Compound & System & Theory & Remark & Result \\
\hline
gaseous ZrCp(OH)3 & name: (cyclopentadienyl)trihydroxozirconium & ωB97M-V//ωB97X-D3(BJ) & the ion is at best metastable & Zr(4d) character of the attached electron's orbital at the anion's equilibrium geometry 62 %; Zr(5s) character of the attached electron's orbital at the anion's equilibrium geometry 18 %; O(2p) character of the attached electron's orbital at the anion's equilibrium geometry 6 %; C(2p) character of the attached electron's orbital at the anion's equilibrium geometry 6 %; excess-electron orbital weight outside the occupied free-atom shells (relaxed anion) 7 %; root-mean-square (RMS) radius of the orbital occupied by the extra electron in the geometry-optimized anion 1.9 angstrom \\
gaseous Zr(SiMe3)Cl3 & name: trichloro(trimethylsilyl)zirconium & ωB97M-V//ωB97X-D3(BJ) & - & Zr(4d) character of the attached electron's orbital at the anion's equilibrium geometry 78 %; Cl(3p) character of the attached electron's orbital at the anion's equilibrium geometry 10 %; excess-electron orbital weight outside the occupied free-atom shells (relaxed anion) 7 %; root-mean-square (RMS) radius of the orbital occupied by the extra electron in the geometry-optimized anion 1.7 angstrom \\
gaseous ZrMeF3 & name: trifluoro(methyl)zirconium & ωB97M-V//ωB97X-D3(BJ) & - & Zr(4d) character of the attached electron's orbital at the anion's equilibrium geometry 63 %; Zr(5s) character of the attached electron's orbital at the anion's equilibrium geometry 26 %; F(2p) character of the attached electron's orbital at the anion's equilibrium geometry 4 %; excess-electron orbital weight outside the occupied free-atom shells (relaxed anion) 5 %; root-mean-square (RMS) radius of the orbital occupied by the extra electron in the geometry-optimized anion 1.8 angstrom \\
gaseous Zr(SiH3)4 & name: tetrakis(silyl)zirconium & ωB97M-V//ωB97X-D3(BJ) & - & Zr(4d) character of the attached electron's orbital at the anion's equilibrium geometry 90 %; H(1s) character of the attached electron's orbital at the anion's equilibrium geometry 6 %; root-mean-square (RMS) radius of the orbital occupied by the extra electron in the geometry-optimized anion 1.7 angstrom \\
gaseous ZrCpF3 & name: (cyclopentadienyl)trifluorozirconium & ωB97M-V//ωB97X-D3(BJ) & - & Zr(4d) character of the attached electron's orbital at the anion's equilibrium geometry 66 %; Zr(5s) character of the attached electron's orbital at the anion's equilibrium geometry 13 %; C(2p) character of the attached electron's orbital at the anion's equilibrium geometry 8 %; F(2p) character of the attached electron's orbital at the anion's equilibrium geometry 7 %; excess-electron orbital weight outside the occupied free-atom shells (relaxed anion) 5 %; root-mean-square (RMS) radius of the orbital occupied by the extra electron in the geometry-optimized anion 1.8 angstrom \\